According to HISS, the Mn-Fe-Co-Ni compound Mn6Fe6Co2Ni (space group Cm) (remark: doubtful: it includes the strain energy of another functional's geometry) has an energy of mixing from Mn2Fe2Ni and Mn2Fe2Co in the R3m structure of -23.45 meV/atom.